DFT results

gaseous TiCl4(NCMe)⁺ (doublet, cation of: (acetonitrile)tetrachlorotitanium) was studied in ωB97X-D3(BJ), where its θ_max(Cl–Ti–N) equals 150 °.